Computed values

slab model of the antipolar orthorhombic Pbca HfO2 (210) surface (free-standing, 5 cation layers), 10.0 x 5.2 x 5.0 Å reference cell for hkl, uncovered surfaces by r2SCAN+rVV10 (remark: not checked against measurements) -> ⟨M–O⟩ bond length of 2-coordinated O at the lower-vacuum-level termination 1.99 angstrom, mean Bader (AIM) charge per O atom bonded to 2 cations at the face whose vacuum level lies lower -1.25 e, ⟨M–O⟩ bond length of 3-coordinated O at the lower-vacuum-level termination 2.10 angstrom, mean Bader (AIM) charge per O atom bonded to 3 cations at the face whose vacuum level lies lower -1.31 e
substrate-free ZrO2 film 8 cation layers thick, cut parallel to the (112) plane of the tetragonal P42/nmc crystal, ε_∥ = -1.5% (biaxial), both faces clean, (hkl) in the 3.6 × 3.6 × 5.2 Å setting by r2SCAN+rVV10 (remark: not checked against measurements) -> mean bond distance from surface O to its 2 nearest-neighbor cations 2.06 angstrom, average net atomic charge (Bader) of surface oxygen with 2 cation neighbors -1.28 e, mean bond distance from surface O to its 3 nearest-neighbor cations 2.12 angstrom, average net atomic charge (Bader) of surface oxygen with 3 cation neighbors -1.30 e
a free-standing (001) film of 4 cation layers cut from monoclinic (P21/c) Hf0.5Zr0.5O2, Hf and Zr in alternate planes, bare by r2SCAN+rVV10 (remark: not checked against measurements) -> average metal–oxygen bond distance for O bonded to 2 cations on the side with the higher vacuum level 2.03 angstrom, average Bader charge of O bonded to 2 cations at the surface with the higher vacuum level -1.28 e, average metal–oxygen bond distance for O bonded to 3 cations on the side with the higher vacuum level 2.06 angstrom, average Bader charge of O bonded to 3 cations at the surface with the higher vacuum level -1.29 e, average metal–oxygen bond distance for O bonded to 4 cations on the side with the higher vacuum level 2.25 angstrom, average Bader charge of O bonded to 4 cations at the surface with the higher vacuum level -1.36 e